{"formula": "manganese gold antimonide (MnAu5Sb)", "sg": "#123", "xc": "r2SCAN", "mean Bader charge (Mn) [e]": 1.11, "mean Bader charge (Au) [e]": -0.34, "mean Bader charge (Sb) [e]": 0.59}
{"formula": "rubidium potassium uranium bromide (RbKUBr6)", "sg": "#163", "xc": "r²SCAN+U", "energy of formation [eV/atom]": -1.82}
{"formula": "Sr-Ag-Sn compound Sr2Ag5Sn3", "sg": "#72", "xc": "r2SCAN", "mean Bader charge (Sr) [e]": 1.43, "mean Bader charge (Ag) [e]": -0.45, "mean Bader charge (Sn) [e]": -0.20}
{"formula": "Y4SnAsTe2", "sg": "P2/m", "xc": "r²SCAN+rVV10", "resistivity times mean free path along worst axis [×10⁻¹⁶ Ω m²]": 31.3}
{"formula": "EuP6N12H4", "sg": "#42", "xc": "r²SCAN shifted to the HSE06 gap", "refractive index at long wavelengths": 1.87, "electronic permittivity": 3.49, "refractive index at 589 nm": 1.90, "birefringence at long wavelengths": 0.004, "birefringence at 589 nm": 0.002, "Abbe number": 36}
{"formula": "palladium zirconium selenide (Pd2ZrSe3)", "sg": "#11", "xc": "r²SCAN+rVV10", "wavelength (dip in reflectance) [nm]": 740, "reflectance (dip in reflectance) [%]": 24}
{"formula": "neodymium phosphide (NdP5)", "sg": "#11", "xc": "r2SCAN", "remark": "4f levels left out", "gap slope with pressure [meV/GPa]": -28.9, "computed gap slope with log volume [eV]": 1.75, "computed least direct gap slope with log volume [eV]": 1.27, "hydrostatic bulk modulus [GPa]": 60.6}
{"formula": "ordered Ge0.125Si0.875", "sg": "#215", "xc": "GW (G0W0@r²SCAN)", "computed band gap [eV]": 1.12}
{"formula": "Tl2Zn(SeO4)2·6H2O", "sg": "#14", "xc": "r2SCAN", "elastic constant (C11) [GPa]": 36.4, "elastic constant (C12) [GPa]": 19.9, "elastic constant (C13) [GPa]": 23.5, "elastic constant (C22) [GPa]": 44.6, "elastic constant (C23) [GPa]": 16.8, "elastic constant (C33) [GPa]": 46.0}
{"formula": "potassium cerium yttrium selenide (K2CeYSe4)", "sg": "#10", "xc": "r²SCAN+rVV10", "other spins edge below the valence band top [eV]": 1.51, "other spins edge above the conduction band bottom [eV]": 0.08}
{"formula": "BaV2TeO8", "sg": "#12", "xc": "r2SCAN", "nearest neighbours (V–O) [Å]": 1.65, "nearest neighbours (Te–O) [Å]": 2.10, "nearest neighbours (Ba–O) [Å]": 2.75}
{"formula": "Sr-Ca-Rh-In compound SrCa2RhIn", "sg": "#123", "xc": "r2SCAN", "permittivity at 633 nm (ε1)": -0.22, "permittivity at 633 nm (ε2)": 11}
{"formula": "Ba-Mg-Al compound Ba2Mg9Al3", "sg": "#15", "xc": "r2SCAN", "plasma frequency [eV]": 2.30, "rms Fermi velocity [×10⁵ m/s]": 3.93, "resistivity times mean free path [×10⁻¹⁶ Ω m²]": 39.8, "lowest plasma frequency [eV]": 2.16, "highest plasma frequency [eV]": 2.47, "resistivity times mean free path along best axis [×10⁻¹⁶ Ω m²]": 35.5}
{"formula": "yttrium iron gallium oxide (Y3Fe2Ga3O12)", "sg": "#230", "xc": "r²SCAN+U", "mean electron mass [m_e]": 13.00}
{"formula": "Mg-Cr-Rh compound Mg2CrRh3", "sg": "#65", "xc": "r2SCAN", "resistivity times mean free path along worst axis [×10⁻¹⁶ Ω m²]": 19.1}
{"formula": "Ti2FeAl2", "sg": "I41/amd", "xc": "r2SCAN", "field gradient Vzz (Al) [×10²¹ V/m²]": 2.16, "field gradient's asymmetry (Al)": 0.70, "quadrupole coupling size (Al) [MHz]": 7.66, "highest NQR line (Al) [MHz]": 2.13}
{"formula": "Ta-Nb-Sn compound Ta4NbSn", "sg": "#12", "xc": "r2SCAN", "colour CIELAB (L*)": 79, "colour CIELAB (a*)": -1, "colour CIELAB (b*)": 2, "colour CIELAB (C*)": 2}
{"formula": "yttrium selenide (Y2Se)", "sg": "#63", "xc": "r²SCAN+rVV10", "nearest neighbours (Y–Se) [Å]": 2.85}
{"formula": "AgHfO(AsO4)", "sg": "#15", "xc": "r2SCAN", "field gradient Vzz (As) [×10²¹ V/m²]": -1.57, "field gradient's asymmetry (As)": 0.14, "quadrupole coupling size (As) [MHz]": 11.8, "highest NQR line (As) [MHz]": 5.93}
{"formula": "C26H14Cl2N2O4", "sg": "#2", "xc": "r²SCAN+rVV10 shifted to the HSE06 gap", "refractive index at long wavelengths": 2.10, "electronic permittivity": 4.42, "refractive index at 589 nm": 2.15, "birefringence at long wavelengths": 1.051, "birefringence at 589 nm": 1.834, "onset of direct absorption at 1 per μm [eV]": 1.79}
{"formula": "Ba3AsCl3", "sg": "#221", "xc": "r²SCAN + SOC", "valence split off energy [eV]": 0.13, "valence spin splitting [meV]": 0.00, "valence spin splitting coefficient α [eV Å]": 0.00, "conduction split off energy [eV]": 0.002, "conduction spin splitting [meV]": 0.00}
{"formula": "Sr-La compound SrLa11", "sg": "#191", "xc": "r2SCAN", "mean Bader charge (Sr) [e]": 0.99, "mean Bader charge (La) [e]": -0.09}
{"formula": "Y5Ru4Pt", "sg": "P4/mmm", "xc": "r2SCAN", "shear modulus [GPa]": 50.2, "Young's modulus [GPa]": 132, "Poisson ratio": 0.32, "density [g/cm³]": 8.75, "hydrostatic bulk modulus [GPa]": 120, "universal anisotropy index": 0.32}
{"formula": "cesium silver chloride (Cs6AgCl5)", "sg": "#12", "xc": "r²SCAN+rVV10", "electrons per atom (filled shells, Cs 5p)": 6.0, "band centre from the valence band top (filled shells, Cs 5p) [eV]": -8.44, "electrons per atom (filled shells, Ag 4d)": 10, "band centre from the valence band top (filled shells, Ag 4d) [eV]": -2.77, "electrons per atom (filled shells, Cl 3p)": 5.8, "band centre from the valence band top (filled shells, Cl 3p) [eV]": -2.85}
{"formula": "Ag-Au-Zn compound Ag2AuZn7", "sg": "#8", "xc": "r2SCAN", "plasma frequency [eV]": 7.18, "rms Fermi velocity [×10⁵ m/s]": 11.2, "resistivity times mean free path [×10⁻¹⁶ Ω m²]": 11.1, "lowest plasma frequency [eV]": 6.82, "highest plasma frequency [eV]": 7.63, "resistivity times mean free path along best axis [×10⁻¹⁶ Ω m²]": 9.99}
{"formula": "calcium indium nitride (Ca3InN3)", "sg": "#63", "xc": "HSE06", "computed least direct gap [eV]": 0.94, "computed band gap with spin-orbit coupling [eV]": 0.94}
{"formula": "Sr12Cu6In", "sg": "Im-3", "xc": "r2SCAN", "electrons outside the atoms per formula unit": 1.15}
{"formula": "silver zinc fluoride (Ag4Zn6F19)", "sg": "#5", "xc": "r2SCAN", "density [g/cm³]": 5.08}
{"formula": "ScWO4", "sg": "Cmmm", "xc": "HSE06", "computed band gap [eV]": 1.59}
{"formula": "Pd-Au-In compound Pd2Au3In2", "sg": "#12", "xc": "r2SCAN", "absorption of a small sphere in water (400 to 700 nm) [μm²/μm³]": 25, "absorption of a small sphere in water (700 to 1350 nm) [μm²/μm³]": 3.4}
{"formula": "PmGaTeO6", "sg": "#163", "xc": "HSE06", "remark": "4f levels left out", "computed least direct gap [eV]": 5.32, "computed band gap with spin-orbit coupling [eV]": 5.27, "computed least direct gap with spin-orbit coupling [eV]": 5.31}
{"formula": "YbCd4O(BO3)3", "sg": "#8", "xc": "r²SCAN shifted to the HSE06 gap", "onset of direct absorption at 1 per μm [eV]": 3.93, "computed onset above band gap [eV]": 0.19, "onset of direct absorption at 10 per μm [eV]": 7.33, "direct absorption at 589 nm [per μm]": 0.00, "efficiency of an ideal solar cell 0.5 μm thick by direct absorption [%]": 0.1}